Relaxed structures from a DFT study of interstitial H near the interface of Si3N4 on Si(111)

They can include metastable forms and reference structures, such as a clean host or a free molecule. Learned potentials proposed many of the starting structures, and made any amorphous part.

A periodic cell (H51N166Si344, charge -1), relaxed in HSE06:
561
Lattice="11.5491 13.3358 0 -11.5491 13.3358 0 -0.9832 0.6514 26.3475" pbc="T T T"
Si 1.614 3.388 0.497
Si -4.112 6.503 0.454
Si -0.401 6.684 0.465
Si 1.612 16.724 0.496
Si -4.112 19.838 0.453
Si -0.402 20.019 0.466
Si 3.614 6.92 0.566
Si 3.614 20.257 0.565
Si -5.86 10.204 0.714
Si 1.782 10.181 0.654
Si 5.689 10.203 0.715
Si -0.323 13.649 0.729
Si 11.229 13.651 0.729
Si -6.265 16.935 0.706
Si 5.286 16.935 0.706
Si 1.782 23.519 0.653
Si -8.055 13.526 0.773
Si 3.494 13.524 0.773
Si -2.226 10.235 0.929
Si -2.225 23.57 0.929
Si -2.198 3.386 0.995
Si -2.201 16.721 0.995
Si -4.06 13.52 1.148
Si 7.492 13.519 1.148
Si 1.646 5.687 1.187
Si 1.646 19.022 1.186
Si -0.229 8.997 1.264
Si -0.228 22.333 1.263
Si 7.48 8.849 1.393
Si -4.071 8.85 1.393
Si -7.863 9.099 1.45
Si 3.686 9.099 1.453
Si -9.969 12.398 1.494
Si -6.08 12.403 1.55
Si 1.578 12.397 1.493
Si 5.47 12.403 1.548
Si -6.099 19.098 1.527
Si 5.449 19.099 1.526
Si -2.217 5.665 1.591
Si -8.058 15.723 1.576
Si 3.491 15.722 1.57
Si -4.281 15.813 1.61
Si 7.269 15.813 1.608
Si -2.216 19 1.592
Si -0.219 2.413 1.719
Si -0.221 15.748 1.717
Si -2.114 12.423 1.8
Si 9.438 12.423 1.799
Si 1.67 5.691 3.669
Si -0.221 9.015 3.719
Si 1.671 19.028 3.669
Si -0.221 22.353 3.718
Si -4.098 8.984 3.796
Si 7.451 8.982 3.796
Si 3.639 9.054 3.815
Si 3.639 22.391 3.811
Si -2.192 5.715 3.93
Si -9.913 12.402 3.867
Si -6.065 12.414 3.891
Si 1.633 12.398 3.865
Si 5.488 12.411 3.89
Si -7.99 15.731 3.923
Si 3.56 15.727 3.915
Si -4.162 15.761 3.949
Si 7.393 15.758 3.946
Si -6.033 19.084 3.89
Si -2.196 19.05 3.931
Si 5.516 19.087 3.889
Si -0.237 2.387 4.029
Si -0.243 15.72 4.027
Si -2.122 12.394 4.081
Si 9.431 12.394 4.081
Si 1.696 7.905 4.538
Si 1.697 21.242 4.536
Si 3.569 4.63 4.64
Si -2.147 7.952 4.622
Si 7.428 11.25 4.6
Si -7.974 11.27 4.614
Si -4.126 11.252 4.602
Si 3.575 11.273 4.613
Si 3.571 17.959 4.634
Si -2.145 21.287 4.622
Si -0.229 4.635 4.661
Si -6.022 7.958 4.678
Si 5.528 7.956 4.68
Si -0.214 11.212 4.687
Si -6.06 14.627 4.722
Si 1.674 14.596 4.746
Si 5.49 14.626 4.71
Si -4.125 17.966 4.723
Si -0.229 17.968 4.655
Si 7.423 17.965 4.714
Si -0.209 24.549 4.687
Si -9.875 14.597 4.758
Si -2.217 14.644 4.752
Si 9.339 14.644 4.751
Si 1.692 7.91 6.934
Si 1.691 21.246 6.931
Si -0.234 4.598 7.027
Si -2.166 7.941 6.987
Si -6.031 7.958 7.032
Si 5.517 7.956 7.034
Si -7.959 11.282 6.956
Si -4.139 11.281 6.978
Si -0.236 11.273 7.027
Si 3.59 11.275 6.958
Si 7.414 11.28 6.975
Si -7.962 17.94 7.026
Si -0.259 17.943 7.022
Si 3.587 17.939 7.021
Si -2.173 21.277 6.987
Si -0.232 24.609 7.028
Si -4.104 4.616 7.058
Si -9.863 14.611 7.105
Si -6.045 14.626 7.072
Si -2.214 14.623 7.101
Si 1.677 14.609 7.091
Si 5.512 14.625 7.06
Si 9.341 14.623 7.1
Si -4.13 17.94 7.066
Si 1.688 10.144 7.719
Si -2.199 10.177 7.712
Si -2.193 23.512 7.711
Si 1.694 23.479 7.717
Si -4.109 6.842 7.791
Si -0.234 6.821 7.758
Si 3.605 6.812 7.801
Si -6.053 10.188 7.8
Si 5.502 10.187 7.799
Si -11.806 13.518 7.841
Si -7.938 13.47 7.816
Si -0.263 13.516 7.842
Si 3.61 13.472 7.799
Si 1.656 16.85 7.849
Si 3.605 20.149 7.801
Si -4.11 20.171 7.79
Si -0.235 20.162 7.758
Si -2.183 3.505 7.863
Si 1.683 3.502 7.885
Si -4.146 13.493 7.868
Si 7.41 13.492 7.865
Si -6.049 16.837 7.893
Si -2.196 16.841 7.865
Si 5.531 16.851 7.86
H -7.951 15.824 8.845
Si -2.204 10.187 10.035
Si 1.688 10.176 10.043
Si -2.197 23.523 10.034
Si 1.681 23.511 10.04
Si -4.131 6.827 10.141
Si -0.237 6.829 10.106
Si -7.914 13.422 10.146
Si 3.628 13.464 10.132
Si -0.237 20.149 10.107
Si -4.13 20.175 10.139
Si -2.217 3.476 10.241
Si 3.624 6.775 10.175
Si -6.051 10.186 10.165
Si 5.493 10.186 10.163
Si -11.798 13.561 10.215
Si -0.256 13.551 10.213
Si -2.196 16.81 10.244
Si 5.561 16.847 10.246
Si 1.648 16.854 10.227
Si 3.623 20.124 10.171
Si 1.592 3.546 10.257
Si -4.156 13.49 10.266
Si 7.4 13.483 10.26
Si -5.926 16.87 10.276
Si -7.935 15.717 10.557
Si -0.26 9.085 10.713
Si -0.256 22.408 10.712
Si -7.992 9.028 10.835
Si 3.559 9.017 10.834
Si -4.103 9.062 10.836
Si 3.61 15.696 10.833
Si -4.097 22.409 10.835
Si -2.192 5.737 10.869
Si -9.857 12.383 10.881
Si -2.182 12.374 10.882
Si 1.692 12.393 10.875
Si 9.38 12.375 10.88
Si -2.195 19.072 10.869
Si 1.666 5.772 11.025
Si 1.683 19.091 11.01
Si -0.304 2.451 11.135
Si -6.071 12.349 11.128
Si 5.473 12.362 11.11
Si -0.27 15.779 11.119
Si -5.982 19.074 11.119
Si 5.548 19.062 11.105
Si -4.079 15.688 11.184
Si 7.437 15.686 11.16
Si -0.284 9.079 13.002
Si -7.924 15.678 13
Si -0.287 22.419 13.001
Si 3.469 9.044 13.149
Si 3.606 15.693 13.131
Si 3.469 22.386 13.149
Si -2.193 5.801 13.189
Si -4.156 9.083 13.155
Si -2.173 12.345 13.204
Si 9.378 12.345 13.203
Si -9.883 12.46 13.214
Si 1.667 12.452 13.212
Si -2.199 19.138 13.189
Si -4.159 22.416 13.154
Si 1.782 5.801 13.408
Si 1.77 19.142 13.4
Si 5.397 12.322 13.547
Si -0.292 2.564 13.562
Si -6.147 12.328 13.56
Si -4.08 15.637 13.646
Si 7.471 15.64 13.638
Si -0.299 15.903 13.557
Si -5.961 19.07 13.559
Si 5.595 19.074 13.551
Si -2.189 8.043 13.873
Si -0.204 11.254 13.887
Si -2.189 21.38 13.873
Si -0.199 24.594 13.886
Si -6.12 8.097 13.996
Si 5.429 8.09 14.001
Si -4.102 11.249 14.019
Si 7.447 11.249 14.01
Si -9.843 14.725 13.996
Si 1.67 14.705 14.029
Si 1.524 8.059 14.074
Si -7.898 17.777 14.061
Si 3.645 17.821 14.088
Si 1.522 21.402 14.071
Si -0.251 5.031 14.203
Si -8.162 11.128 14.171
Si 3.386 11.121 14.169
Si -0.257 18.369 14.202
Si -3.913 4.652 14.334
Si -2.021 14.4 14.296
Si 9.539 14.399 14.296
Si -6.252 14.571 14.319
Si 5.324 14.554 14.337
Si -3.917 17.987 14.335
H -3.904 11.044 15.487
H 7.627 11.059 15.481
N -1.878 8.218 15.593
N -6.167 8.707 15.618
N 5.387 8.716 15.617
N 0.145 11.225 15.626
N -1.878 21.553 15.593
N 0.14 24.555 15.627
N -9.579 14.796 15.713
N 1.966 14.787 15.736
N -8.003 17.217 15.681
N 3.54 17.218 15.692
N -0.55 5.873 15.817
N 1.029 8.434 15.794
N -8.553 10.454 15.813
N 2.998 10.456 15.813
H -4.443 15.468 15.799
H 7.113 15.469 15.8
N -0.55 19.207 15.816
N 1.03 21.768 15.793
N -1.706 13.581 15.857
N 9.84 13.578 15.858
N -3.456 4.797 16.029
H -2.18 9.114 15.96
N -3.455 18.133 16.031
H -2.179 22.449 15.96
N -6.76 14.572 16.063
N 4.789 14.574 16.068
H -5.405 8.377 16.204
H 6.151 8.39 16.202
Si -0.429 7.615 16.307
Si 1.325 10.108 16.317
H -10.008 14.122 16.347
Si -8.195 15.582 16.291
Si 3.352 15.58 16.307
Si -0.429 20.951 16.306
Si 1.324 23.443 16.316
H 1.538 14.123 16.383
Si -1.834 5.01 16.637
Si -7.25 9.577 16.625
Si 4.301 9.579 16.625
Si -1.836 18.345 16.637
H -0.297 3.184 16.667
Si -0.588 12.397 16.66
H -0.293 16.524 16.674
Si -0.587 25.731 16.66
N -4.377 15.572 16.81
N 7.171 15.573 16.811
N -1.266 3.395 16.863
N -1.265 16.731 16.863
Si -2.787 13.366 17.198
Si 8.764 13.364 17.2
N -4.506 13.01 17.274
N 7.043 13.011 17.276
Si -4.437 17.267 17.258
Si 7.114 17.268 17.259
Si -7.512 17.726 17.269
Si 4.037 17.726 17.281
Si -5.604 14.487 17.369
Si 5.949 14.488 17.377
H 3.24 7.629 17.51
H -3.366 7.898 17.536
N -5.908 17.938 17.51
N 5.641 17.938 17.51
H 3.237 20.965 17.512
H -3.366 21.233 17.536
H -8.031 12.428 17.58
H 3.516 12.421 17.578
H 2.012 5.436 17.665
N -6.328 10.57 17.682
N 5.22 10.572 17.683
N -1.882 11.911 17.668
N -10.898 13.051 17.726
N 0.648 13.053 17.731
H 2.011 18.77 17.671
N -1.881 25.246 17.67
N 3.667 8.507 17.789
N 3.666 21.842 17.791
N -8.283 16.209 17.88
N 3.267 16.209 17.89
N 2.95 5.529 18.035
N -0.707 8.159 18.042
N 0.993 10.401 18.02
Si -4.935 11.505 18.04
Si 6.614 11.506 18.043
N 2.949 18.863 18.041
N -0.707 21.495 18.041
N 0.993 23.736 18.02
N -1.987 5.819 18.152
H -11.232 13.889 18.194
H 0.301 13.881 18.207
N -1.984 19.155 18.152
Si -1.9 2.715 18.29
Si -1.901 16.05 18.289
Si -2.274 7.446 18.39
N -2.159 14.376 18.436
N 9.389 14.376 18.437
Si -2.274 20.781 18.39
N -3.697 10.363 18.532
N 7.851 10.363 18.533
N -8.329 12.154 18.51
N 3.219 12.154 18.51
N -3.369 3.613 18.642
N -3.369 16.948 18.642
Si -9.995 11.934 18.706
Si 1.554 11.934 18.708
H -1.507 5.378 18.927
H -1.501 18.715 18.926
Si 0.088 9.34 19.035
N -6.414 14.767 19.013
N 5.137 14.768 19.017
Si 0.088 22.676 19.035
Si -2.305 11.217 19.139
Si -2.305 24.552 19.14
H 0.148 3.518 19.163
Si -7.096 11.155 19.177
Si 4.453 11.155 19.178
H 0.146 16.855 19.164
Si -7.108 8.383 19.299
Si 4.441 8.383 19.298
N -0.595 2.89 19.438
N -5.417 8.114 19.376
Si -7.779 15.894 19.441
N -0.595 16.226 19.438
N -5.417 21.45 19.376
N -5.662 12.063 19.486
N 5.887 12.063 19.487
H -4.217 14.419 19.541
H 7.332 14.417 19.543
Si 3.772 15.893 19.452
Si 3.087 5.576 19.743
Si -4.201 9.254 19.677
Si 3.086 18.913 19.749
Si -4.201 22.589 19.678
Si -2.86 14.004 19.942
Si 8.691 14.004 19.943
H -9.904 15.081 19.923
H 1.646 15.081 19.925
N -3.071 7.781 19.992
N -1.202 10.157 20.005
N -3.071 21.117 19.992
N -1.203 23.492 20.005
N 3.71 7.127 20.147
N 3.71 20.464 20.149
Si -3.753 4.175 20.175
Si -5.966 13.582 20.167
Si 5.585 13.582 20.17
Si -3.754 17.51 20.174
N -4.934 5.415 20.297
N -7.423 9.813 20.265
N 4.126 9.813 20.265
N -2.955 12.329 20.315
N 8.594 12.329 20.316
N -7.477 17.497 20.27
N 4.073 17.497 20.274
N -4.934 18.75 20.296
N 1.185 8.999 20.351
N -10.04 11.963 20.441
N 1.51 11.963 20.443
N 1.184 22.335 20.351
N 1.534 6.105 20.537
Si -4.713 7.015 20.474
N -9.098 15.32 20.493
N 2.451 15.319 20.497
N 1.535 19.441 20.539
Si -4.714 20.35 20.473
Si 2.206 7.688 20.828
H -2.465 7.887 20.81
Si 2.206 21.025 20.83
H -2.465 21.222 20.81
N -2.261 4.522 20.936
N -2.261 17.857 20.936
Si -1.173 3.156 21.009
Si -1.174 16.491 21.009
N -4.343 9.934 21.214
N 7.206 9.933 21.214
N -2.376 15.151 21.155
N 9.174 15.151 21.156
N -4.772 16.573 21.23
N 6.778 16.572 21.232
Si -6.037 17.748 21.222
Si 5.514 17.749 21.225
N -7.175 12.957 21.264
N 4.375 12.958 21.266
Si 1.363 10.483 21.369
Si 1.363 23.82 21.368
Si -8.779 12.511 21.614
Si 2.771 12.511 21.616
N -4.975 13.989 21.564
N 6.575 13.989 21.566
Si -3.807 11.547 21.709
Si 7.742 11.545 21.71
N 0.335 3.915 21.788
Si -1.335 10.101 21.782
N 0.335 17.249 21.789
Si -1.335 23.435 21.782
Si 0.668 5.574 21.903
Si 0.668 18.908 21.905
Si -7.781 9.649 22.03
Si 3.768 9.647 22.03
Si -3.935 15.296 21.97
Si 7.615 15.296 21.972
N -5.012 7.354 22.146
N -5.012 20.689 22.146
Si -9.463 15.299 22.206
Si 2.085 15.298 22.21
N -8.808 10.936 22.333
N 2.742 10.935 22.333
N 2.724 8.262 22.376
N 2.724 21.599 22.377
Si -2.112 5.037 22.525
N -0.835 6.207 22.524
Si -4.944 8.977 22.543
N 0.15 10.435 22.516
Si -2.113 18.372 22.525
N -0.835 19.541 22.526
Si -4.944 22.312 22.543
N 0.15 23.77 22.516
N -2.427 11.166 22.597
Si -6.056 13.139 22.567
Si 5.493 13.139 22.57
N -2.427 24.5 22.598
N -1.936 8.698 22.755
N -9.115 13.68 22.766
N 2.434 13.678 22.768
N -1.936 22.032 22.756
N -6.35 18.319 22.871
N 5.2 18.32 22.873
N -5.016 11.891 23
N 6.534 11.89 23.001
H 2.604 5.483 23.114
N -6.468 9.553 23.06
N 5.081 9.552 23.06
H 2.604 18.819 23.116
N -10.936 15.262 23.191
N 0.612 15.26 23.192
N -3.482 5.511 23.324
N 1.685 5.886 23.284
N -8.207 16.03 23.251
N 3.342 16.03 23.254
N -3.482 18.846 23.323
N 1.685 19.222 23.286
N -1.593 3.609 23.4
Si -5.08 6.111 23.39
N -1.594 16.944 23.4
Si -5.081 19.445 23.389
Si 0.105 3.527 23.491
Si 0.104 16.861 23.49
Si -1.065 7.476 23.653
N -3.733 15.238 23.668
N 7.817 15.24 23.669
Si -1.065 20.811 23.653
Si 1.971 7.544 23.774
Si -2.643 9.922 23.785
Si 1.971 20.88 23.774
Si -2.643 23.256 23.786
N -6.579 13.908 24.01
N 4.97 13.908 24.012
Si -8.244 14.415 24.027
Si 3.305 14.414 24.029
Si -7.144 17.188 24.005
Si 4.406 17.187 24.006
N 0.425 8.209 24.133
N -4.261 9.536 24.075
Si -5.601 10.656 24.066
Si 5.947 10.655 24.066
N 0.425 21.544 24.134
N -4.261 22.87 24.075
Si 0.187 9.943 24.175
Si 0.187 23.279 24.175
Si -2.417 2.669 24.588
Si -5.185 14.861 24.561
Si 6.365 14.861 24.562
Si -2.419 16.004 24.587
N -1.381 10.162 24.905
Si -10.951 15.053 24.9
Si 0.597 15.051 24.901
N -5.94 16.318 24.88
N 5.609 16.318 24.881
N -1.38 23.496 24.906
Si -3.187 5.702 25.006
H 3.896 7.985 24.964
H -9.532 11.195 24.962
H 2.019 11.192 24.964
Si -3.187 19.037 25.006
H 3.896 21.321 24.964
N -1.861 6.874 25.132
N -1.861 20.209 25.132
N 0.637 3.493 25.163
N -4.807 6.451 25.153
N 2.962 7.649 25.17
H 4.955 12.25 25.22
H -6.594 12.251 25.219
N 0.636 16.827 25.163
H -5.259 16.99 25.225
H 6.292 16.991 25.224
N -4.807 19.786 25.152
N 2.962 20.984 25.17
N 1.127 10.827 25.267
H -1.419 11.084 25.318
H -8.164 18.904 25.322
H 3.389 18.906 25.322
N 1.127 24.164 25.266
H -1.419 24.419 25.318
N -1.188 1.474 25.351
N 5.069 11.249 25.379
N -6.48 11.25 25.379
N -9.38 14.332 25.383
N 2.169 14.331 25.384
N -1.189 14.808 25.351
N -7.662 18.028 25.393
N 3.888 18.029 25.394
N -3 4.036 25.595
H -3.88 13.322 25.609
H 7.675 13.325 25.61
N -3 17.371 25.594
H -3.401 11.269 25.838
H 8.148 11.268 25.838
N -4.473 14.1 25.864
N 7.076 14.098 25.865
